First-principles data

C on O's site near the interface of amorphous Al2O3 on β-Ga2O3(-201), 3.4 Å into the β-Ga2O3 from interface 1 / HSE06 hybrid DFT (remark: one site in one model; a metastable level; includes a wider rearrangement of the stack; an unsure charge correction; its depth differs with its charge; this method missed its lab check) / (+4/+3) defect level above E_V of β-Ga2O3 3.10 eV
O vacancy near the amorphous SiO2/β-Ga2O3(-201) interface, 3.7 Å into the β-Ga2O3 from interface 1, at a site bonded to 3 Ga / r2SCAN meta-GGA (remark: one site in one model; a nearby site is lower; a lower state of another sort isn't counted; not converged with the cell's size; the same calculation in HSE06 missed its lab check) / (+2/0) defect level above E_V of β-Ga2O3 1.72 eV